Simulation summary

crystal	symmetry	method	energy of mixing ΔE_mix (reference states: NaSe and NaS, both in space group P63/mmc) [meV atom⁻¹]
ordered NaSe0.75S0.25	No. 156	SOGGA11-X	7.840